CdCu2O3 [P3m1] by SevenNet-l3i5 (machine-learned potential) => softest optical mode frequency at q = 0 (negative if unstable) 32.84 cm-1